formula; symmetry; system; theory; remark; total spin population on the Al atoms [electrons]; total spin population on the Hf atoms [electrons]; total spin population on the O atoms [electrons]
alpha-Al2O3; R-3c, #167; Hf atom occupying an Al lattice site next to interstitial O, charge state 0, total spin 1/2, approximate point group C1; PBEsol on HSE06 geometries; this charge is never the stable one; -0.01; 0.02; 0.99